{"formula": "ordered SrGaAlTe2.5S1.5", "sg": "P1", "xc": "WC", "ΔH_mix relative to SrGaAlTe4 (P4/nbm) and SrGaAlS4 (P4/nbm) [meV per atom]": 36.00}